DFT results

IrAl5 in No. 167 (-0.8% equibiaxial strain in (0001)) was studied in DFT (PBEsol), where its V/N equals 14.8 Å^3/atom. Within DFT (PBEsol), AgInSn in No. 38 is found to have a ρ of 8.425 g/cm³, a mean nearest-neighbor separation of 2.981 Å, an a of 3.002 Å, a lattice parameter b of 3.472 Å, a lattice parameter c of 12.91 Å and a mean bond length between the Ag site and its 12 nearest neighbours of 3.070 Å. ordered In0.5Ga0.5Se0.5Te0.5 in No. 160 ((0001)-plane biaxial strain: +1.5%, cell clamped out of plane) was studied in PBE+D4 (remark: without LO-TO splitting), where its highest phonon wavenumber at q = 0 (without LO–TO splitting) equals 252 cm^-1. Within DFT (PBEsol), Mg3F2Br4 in I4/mmm (+2.4% biaxial strain in the (001) plane, other dimensions held) is found to have an electron effective mass of 0.37 m₀.